DFT results

Q: What does B3LYP-D4/C-PCM give for the aqueous cleavage of the Ge-Ge bond of GeH3-GeH3 (a cluster model of germanium) by NH2O⁻ (3 additional explicit water molecules, 1 M etchant, direct pathway without adduct formation) (remark: this method missed its lab check; ωB97M-V's barriers for Ge and SiGe are far above those from measured etch rates)?
A: The free-energy increase ΔG at 25 °C between the two states identified by ωB97M-V as setting the barrier is 125.3 kJ mol⁻¹.

Q: What does B3LYP-D4/C-PCM give for aqueous Si-O bond breaking by two HF etchant molecules in the Si(CH3)2(OH)-OSi(OH)3 cluster model of low-k carbon-doped oxide (with 3 extra water molecules treated explicitly, 1 mol L⁻¹ preassembled etchant, via an associative pathway) (remark: this method missed its lab check)?
A: The free-energy increase ΔG at 25 °C between the two states identified by ωB97M-V as setting the barrier is 55.4 kJ mol⁻¹.

Task: estimate the B3LYP-D4/C-PCM result for the aqueous cleavage of the B-O bond of [BF3-OSiH3]⁻ (a cluster model of borosilicate glass) by water (helped by H3PO4) (3 additional explicit water molecules, 1 M etchant, direct pathway without adduct formation) (remark: this method missed its lab check).
Answer: free-energy increase ΔG at 25 °C between the two states identified by ωB97M-V as setting the barrier 125.7 kJ mol⁻¹

Task: estimate the B3LYP-D4/C-PCM result for the aqueous cleavage of the Si-O bond of SiF-O at a corner of the cube Si8O12, whose other corners bear H (a cluster model of SiO2) by HF (associative attack at 1 molar etchant, with 3 more water molecules included explicitly) (remark: this method missed its lab check).
Answer: free-energy increase ΔG at 25 °C between the two states identified by ωB97M-V as setting the barrier 64.1 kJ mol⁻¹

Q: What does B3LYP-D4/C-PCM give for the hydrolysis of the Si-Si bond in SiH2(SiH3)-SiH3 (a cluster model of silicon) in aqueous solution (direct mechanism in pure water, no adduct, 6 extra explicit H2O) (remark: this method missed its lab check)?
A: The free-energy increase ΔG at 25 °C between the two states identified by ωB97M-V as setting the barrier is 140.3 kJ mol⁻¹.

Q: What does B3LYP-D4/C-PCM give for the aqueous oxidation of the Si-H bond of Si(CH3)3-H (a cluster model of hydrogen-rich SiC or SiCO) by peracetic acid (3 additional explicit water molecules, 1 M etchant, single-step oxidation) (remark: this method missed its lab check; B3LYP-D4 and ωB97M-V disagree, so the saddle may be misplaced)?
A: The free-energy increase ΔG at 25 °C between the two states identified by ωB97M-V as setting the barrier is 89.7 kJ mol⁻¹.

Task: estimate the B3LYP-D4/C-PCM result for the wet-etch step in which HF in water breaks the Zr-O bond of the ZrO2 cluster model Zr(OH)3-OZr(OH)3 (pathway with the entering group first bound to the metal, at 1 M etchant with 2 more explicit waters) (remark: this method missed its lab check; the metal has fewer neighbors than in many solids, so may react far more easily than its film; the metal may hold too few waters; ωB97M-V's barriers on metals are below measured ones; forms with a further bridge, which can be much lower, were left out).
Answer: free-energy increase ΔG at 25 °C between the two states identified by ωB97M-V as setting the barrier 61.6 kJ mol⁻¹

Task: estimate the B3LYP-D4/C-PCM result for the aqueous reaction Si(NH2)F2-NHSiH3 + H2F3⁻ (Si–N scission, SiN_x cluster model) (associative attack at 1 molar etchant, with 3 more water molecules included explicitly) (remark: this method missed its lab check; another path, with a much lower barrier, may be taken instead; ωB97M-V's Si-N barriers are far below those from measured etch rates).
Answer: free-energy increase ΔG at 25 °C between the two states identified by ωB97M-V as setting the barrier 42.2 kJ mol⁻¹

Task: estimate the B3LYP-D4/C-PCM result for the aqueous cleavage of the Mo-O bond of MoO2(OH)-OMoO2OH (a cluster model of MoO3) by acetic acid (3 further explicit waters, etchant at 1 mol/L, a path on which the metal first binds the new group) (remark: this method missed its lab check; the metal has fewer neighbors than in many solids, so may react far more easily than its film; the metal may hold too few waters; ωB97M-V's barriers on metals are below measured ones; forms with a further bridge, which can be much lower, were left out).
Answer: free-energy increase ΔG at 25 °C between the two states identified by ωB97M-V as setting the barrier 40.5 kJ mol⁻¹

Task: estimate the B3LYP-D4/C-PCM result for the combined attack of H3PO4 and H3O⁺ on a Si(OSiH3)2(OH)-OH cluster representing SiO2 with Si–O bond rupture in aqueous medium (with 3 extra water molecules treated explicitly, 1 mol L⁻¹ preassembled etchant, via an associative pathway) (remark: this method missed its lab check).
Answer: free-energy increase ΔG at 25 °C between the two states identified by ωB97M-V as setting the barrier 69.2 kJ mol⁻¹

Q: What does B3LYP-D4/C-PCM give for the splitting of the silicon–hydrogen bond of Si(OSiH3)(SiH3)2–H (a cluster mimicking the native oxide film on silicon) by HF2⁻ in water (associative attack at 1 molar etchant, with 3 more water molecules included explicitly) (remark: this method missed its lab check)?
A: The free-energy increase ΔG at 25 °C between the two states identified by ωB97M-V as setting the barrier is 84.4 kJ mol⁻¹.

Q: What does B3LYP-D4/C-PCM give for the aqueous cleavage of the Si-O bond of Si(OH)2F-OH by HO2⁻ (keeping its O-O bond) (associative attack at 1 molar etchant, with 3 more water molecules included explicitly) (remark: this method missed its lab check)?
A: The free-energy increase ΔG at 25 °C between the two states identified by ωB97M-V as setting the barrier is 48.5 kJ mol⁻¹.

Q: What does B3LYP-D4/C-PCM give for the wet-etch step in which aqueous NH2O⁻ breaks the Ge-Si bond of the SiGe cluster model Ge(SiH3)2(OH)-SiH3 (associative attack at 1 molar etchant, with 3 more water molecules included explicitly) (remark: this method missed its lab check; ωB97M-V's barriers for Ge and SiGe are far above those from measured etch rates)?
A: The free-energy increase ΔG at 25 °C between the two states identified by ωB97M-V as setting the barrier is 91.1 kJ mol⁻¹.

Q: What does B3LYP-D4/C-PCM give for the aqueous cleavage of the Si-N bond of Si(NH2)3-NH2 (a cluster model of silicon nitride) by HF2⁻ (1 further explicit water, etchant at 1 mol/L, associative path) (remark: this method missed its lab check; with so few waters the barrier may be far off; ωB97M-V's Si-N barriers are far below those from measured etch rates)?
A: The free-energy increase ΔG at 25 °C between the two states identified by ωB97M-V as setting the barrier is 60.7 kJ mol⁻¹.

Q: What does B3LYP-D4/C-PCM give for the aqueous cleavage of the Si-Ge bond of Si(GeH3)(OH)F-GeH3 (a cluster model of SiGe) by OH⁻ (3 further explicit waters, etchant at 1 mol/L, associative path) (remark: this method missed its lab check; ωB97M-V's barriers for Ge and SiGe are far above those from measured etch rates)?
A: The free-energy increase ΔG at 25 °C between the two states identified by ωB97M-V as setting the barrier is 47.4 kJ mol⁻¹.

Task: estimate the B3LYP-D4/C-PCM result for the aqueous oxidation of the Ge-H bond of GeH2(GeH3)-H (a cluster model of germanium) by H2O2 with HF (3 further explicit waters, etchant at 1 mol/L, its parts already together, one-step oxidation) (remark: this method missed its lab check; B3LYP-D4 and ωB97M-V disagree, so the saddle may be misplaced; ωB97M-V's barriers for Ge and SiGe are far above those from measured etch rates).
Answer: free-energy increase ΔG at 25 °C between the two states identified by ωB97M-V as setting the barrier 111.2 kJ mol⁻¹